Computed values

Compound & Space group & System & Functional & Result \\
\hline
PdSi3P4 & I-42m, no. 121 & neutral P antisite on the Si site (site 1 of 2), pure-element reservoirs, 32-atom supercell & PBEsol & E_form 1.27 eV \\
Ca3CrN3 (calcium chromium nitride) & Cmcm, no. 63 & neutral Cr-site vacancy, supercell size: 28 atoms & r2SCAN+rVV10 & average DOS within approximately ±0.4 eV of the Fermi level 0.145 states/eV per atom; net magnetic moment of the simulation cell (spin only) 0.000 μ_B; largest local magnetic moment (spin contribution) 0.000 μ_B \\